{"compound": "AlNiLaMg", "system": "thin (110)-oriented layer, ca. 8 Å thick, in the ordered crystal's own setting, outermost Al sites occupied by Tl", "method": "PBEsol", "calculated band gap [eV]": 0.00}
{"compound": "IrRh2NiAl4", "space_group": "Amm2", "method": "optB86b-vdW", "calculated band gap [eV]": 0.00}